CrRh2Al8 (space group Immm)
functional: r²SCAN
volume per atom: 15 Å3/atom

MgNi₃F₈ (space group R-3m, rhombohedral)
functional: r²SCAN+U+rVV10
electron DOS effective mass: 7.5 m_e
effective density of states for electrons at T = 300 K: 5.2e+20 per cm³
energy separation to the next conduction band of the same spin: 0.03 eV
separation between the spin-up and spin-down conduction band minima: 0.56 eV
hole effective mass: 8.0 m_e
m_dh*: 5.8 m_e